Calculated properties

symmetric Σ17 (530)[001] tilt boundary in bcc W with Cl atoms at the interface, taking the place of tungsten atoms, 1.14 solute atoms per square nanometre / r2SCAN + Landauer transport (remark: this method missed its lab check on pure metals' clean boundaries; may not be converged) / change in specific resistance relative to the clean grain boundary -0.060 fΩ m² / ASR (area-specific resistance) 1.49 fΩ m² / ⟨R⟩, average electron reflection probability 55.5 % / area-normalized Landauer conductance 0.3732 ×10¹⁵ S/m²
non-crystalline Ga-Zn oxide of metal composition Ga:Zn = 5:1, O atom (neighbours Ga at 1.85 Å (which has 4 O), Ga at 1.88 Å (5 O), Zn at 2.02 Å (4 O)), defect-free quenched configuration #1, spectral broadening 1 eV, measured ZnO peak used as the energy calibration standard / LAK with a full core hole on r2SCAN geometries (remark: not checked against measurements; a learned potential made the glass) / oxygen K-edge photoabsorption cross section at peak 1 of 3 1.32 Mb / oxygen K-edge photoabsorption cross section at peak 2 of 3 1.06 Mb / σ_abs at the 3rd of 3 O K-edge peaks 0.54 Mb
monoclinic Ga2O3, substitutional Au impurity at the Ga site, at the Ga site with 6 O neighbors (average distance 2.00 Å), spin moment 1 μB in the -1 charge state and 0 μB in the -2 charge state / DFT-r2SCAN (remark: it has rearranged away from the named sites; one vibration describes it poorly; the host also self-traps holes; such barriers missed their lab check, and real ones can be far lower) / hole capture barrier Eb (classical, CCD, initial charge state q = -2) 0.90 eV
Sb substituting for Ti in amorphous Ti47N33O20, averaged over sites / PBEsol on r2SCAN geometries (remark: not checked against measurements; a learned potential made the glass; some hops differ from the host atom's; only 1 site gave a value; sites were chosen for an easy hop of the host's atom) / Ea(vacancy hop) − Ea(Ti self-hop), from barrier difference minus vacancy binding -1.72 eV
a-InGaZnO4 (6.9 OH/nm²), band of the Mo-O stretch of O bonded to Ga and Mo (mixed with the Ga-O stretch of O bonded to Ga and Mo; one mode per cell) at the reacting site after the step O-H* + MoO2Cl2 → O-MoO2Cl* + HCl, cell covering 1.2 square nanometres / DFT-PBEsol (remark: not checked against measurements; one small patch, and a learned potential made the glass; the product may have lower forms; rough, from few k-points) / integrated IR absorption intensity per cell, summed over both in-plane polarisations 330 km/mol
H–Si(100)(2×1) with one Si–H bond per dimer atom, C atom (in C5HCuF6O2; bonded to 3 F and C; one of 2 alike) of the adsorbed product of the step Si-H* + Cu(hfac)2 → Si-Cu(hfac)* + Hhfac, adsorbate coverage of 0.85 per nm² / PBEsol ΔSCF on r2SCAN+rVV10 geometries (remark: its lab check passed, but had no case like this; the product may have lower forms) / C 1s core-level binding energy (CLBE, from the surface's pre-adsorption vacuum level, aligned to one measured peak) 296.57 eV
GaAs, defect pair of a substitutional N impurity at the As site and a substitutional O impurity at the As site, charge 0, spin 1/2, about Cs symmetry, nucleus: Ga with 4 As at 2.45 to 2.46 Å, 4.06 Å from the atom with the most spin, mean of 2 alike / PBEsol on HSE06 geometries (remark: this charge is never the stable one; the isotropic part lacks core polarization) / isotropic hf interaction constant a of ⁶⁹Ga 81.7 MHz / b(⁶⁹Ga) (axial hf term, A∥ = a + 2b) 4.70 MHz
a Ge dangling bond (backed by three Ge) near the interface of SiO2 on Ge(001), 1.1 Å into the Ge from interface 2, total charge +1, reaction: Ge-H + H on an anion → bare Ge + H2 / DFT-HSE06 (remark: one path at one site in one model; the reactants have a lower arrangement; not checked against measurements) / relative energy of the initial configuration (zero: isolated neutral dangling bond + gaseous H2 + hole at the top of the Ge valence band) -0.18 eV
clean AlN(10-10) surface, ordered monolayer of the carboxylic acid C12H25NO2 (R-COOH → RCOO* + H*, R = 11-aminoundecyl, H* on a surface anion), areal density 4.32 nm⁻², 2-molecule supercell / optB88-vdW on rev-vdW-DF2 geometries (remark: not checked against measurements) / ΔE_rxn per molecule (vs uncoated surface + gas, negative if favourable) -5.40 eV
Nb_2 cluster on the clean α-Al2O3(0001) surface, lowest-energy structure found, unreacted with the surface / DFT-PBEsol (remark: the same calculation in r2SCAN+rVV10 missed its lab check; the program warned about an electronic state) / energy released per atom on forming the adsorbed cluster from free gas-phase atoms (positive if exothermic) 4.49 eV
4H-SiC (P63mc), Be on Si's site, 4H polytype, charge -1, Cs symmetry, atom: the defect's Be, with 4 C as neighbours / DFT-r2SCAN / highest single-atom vibrational wavenumber with all other atoms frozen 608 cm^-1 / single-atom vibrational frequency along the axis of intermediate stiffness with all other atoms frozen 594 cm^-1 / lowest principal Einstein frequency of the atom with the rest of the lattice held fixed 411 cm^-1
Nb4N3 (I4/mmm, No. 139), diffusion of interstitial O, resting configuration: O substituting for N, displaced N atom pushed off its site, maximum-diffusivity direction within the (001) plane, P_O2 = 1 bar, dilute solution assumed, no compound formed / PBEsol + harmonic transition-state theory on rescaled r2SCAN geometries and vibrations (remark: not checked against measurements; the lowest interstitial has a host atom off its site, which may take a high barrier to reach; in the undisturbed crystal it would dissolve less, bind to vacancies more strongly and perhaps move faster; one saddle of the network is mostly a move of host atoms, with an assumed prefactor; a lower path may have been missed; reaching this path from the most stable site may cost more; beyond the dilute limit, so only a formal value) / log₁₀ of the permeability Φ (atoms m⁻¹ s⁻¹) at 100 °C 6.9 / log₁₀ of the permeability Φ (atoms m⁻¹ s⁻¹) at 400 °C 11.9 / log₁₀ of the permeability Φ (atoms m⁻¹ s⁻¹) at 800 °C 14.2
Cu (Fm-3m, No. 225), foreign Bi atom on the (111) crystal face, unreconstructed vicinal (332) surface, close-packed B-type steps (triangular microfacet), terrace width 11.7 Å, one Bi per 7.6 Å of step length, relative to Bi substituting for a surface Cu atom at the terrace center / r2SCAN+rVV10 on rescaled PBEsol geometries (remark: not checked against measurements; sensitive to the k-mesh) / substitutional site energy at a step-edge Cu position -0.50 eV / E_site (solute replacing top-layer Cu at the step foot) 1.65 eV / site energy as a step-attached adatom (extra Cu atom referenced to the bulk) -0.30 eV / energy of the terrace adatom site, with the extra Cu atom at its bulk chemical potential 0.33 eV
Pca2₁ HfO2 with 6.25% Ba on cation sites, compensated by vacancies on 3.12% of O sites, (111) film, εxx = εyy = -2%, single SQS cell (Hf30Ba2O62) / r2SCAN+rVV10 / effective coordination of Ba atoms 6.7 / mean bond length of barium atoms 2.583 Å / effective coordination of Hf atoms 6.5 / mean bond length of hafnium atoms 2.111 Å / effective coordination of O atoms 3.2 / mean bond length of oxygen atoms 2.112 Å
amorphous In-Ga oxide (In:Ga = 1:1), O atom (bonded to 1 In and 2 Ga at 1.86 to 2.17 Å), defect-free, quenched sample 8 / r2SCAN with semicore states (remark: such values missed their lab check; a learned potential made the glass) / oxygen-17 quadrupolar coupling C_Q 5.02 MHz
isolated ZnO(0001) slab of 7 cation planes built from the P6_3mc wurtzite phase, 2 × 2, OH⁻ and H⁺ adsorbed on the positive and negative faces respectively, 2 of each per cell, 1 Ca for Zn per 36 Å² cell in the middle layers / LDA on r2SCAN+rVV10 geometries (remark: not checked against measurements; sensitive to the arrangement of H; its sign can depend on which middle layer the dopants took) / E_vac offset change vs. undoped film (P+ face minus P− face) -0.16 eV
gas-phase ion-pair formation e⁻ + Ge(allyl)Cl3 → Ge(allyl)Cl2⁺ + Cl⁻ + e⁻ / CCSD(T)//ωB97X-D3(BJ) (remark: not checked against measurements) / thermochemical threshold Eth(0 K) 7.99 eV
HfO2 (Pca21), Sc on Hf's site next to Zr on Hf's site, charge 0, spin 1/2, about C1 symmetry, nucleus: Hf with 7 O at 2.02 to 2.25 Å, 2.25 Å from the atom with the most spin / PBEsol on HSE06 geometries (remark: the electron may be partly the host's own) / net unpaired spin inside the atomic Voronoi polyhedron -0.009 electrons
amorphous In-Ga-Zn-O (In:Ga:Zn = 3:2:1), O atom (neighbours Ga at 1.93 Å (which has 4 O), In at 2.18 Å (6 O), In at 2.26 Å (4 O), In at 2.27 Å (6 O); 2.56 Å from the defect) at an O vacancy (charge 0; the missing O was bonded to 2 In and 1 Ga; nearest metals In at 1.5 Å, In at 1.8 Å, Ga at 2.2 Å, In at 3.6 Å and Ga at 3.7 Å) / LAK on r2SCAN geometries (remark: such values missed their lab check; a learned potential made the glass; the structure isn't a minimum in HSE06) / oxygen-17 quadrupolar coupling C_Q -3.46 MHz / η (EFG) 0.74
bulk crystalline PbF2 (Fm-3m), etch reaction PbF2(s) + 2 HI(g) → PbI2(g) + 2 HF(g) / RPBE//r2SCAN+rVV10 (remark: only r2SCAN+rVV10 has a lab check's verdict) / overall energy of reaction per atom etched 0.11 eV
bare Pt(111), C atom (bonded to H and 2 O) of intact adsorbed HCOOH, coverage 0.94 per nm² / PBEsol ΔSCF on r2SCAN+rVV10 geometries (remark: not checked against measurements) / work-function-corrected C 1s binding-energy shift (φ of the adsorbate-free surface added) relative to C coordinated by H and 2 O in the free HCOOH molecule -2.33 eV
polar orthorhombic (Pca21) ZrO2 with Nd on 6.25% of the cation sites and compensating vacancies on 1.56% of the O sites, (111) film at -2% biaxial strain, one quasi-random Zr30Nd2O63 cell / DFT-PBEsol (remark: not checked against measurements) / a lattice parameter 5.229 Å / unit-cell edge b 5.055 Å / c-axis length 5.102 Å
Ni2Al3 (P-3m1, No. 164), Os diffusion via vacancies, replacing nickel, with a nickel-site vacancy as its partner / PBEsol on r2SCAN geometries (remark: not checked against measurements) / Eb(solute–vacancy), with Eb > 0 for attraction 0.11 eV
non-crystalline In-Ga oxide of metal composition In:Ga = 1:5, Ga atom (bonded to 4 O at 1.84 to 1.89 Å) (the 2nd highest in coupling of 3 such), melt-quench model no. 3, without defects / LAK on r2SCAN geometries (remark: such values missed their lab check; a learned potential made the glass) / ⁷¹Ga quadrupole coupling constant (C_Q) 10.4 MHz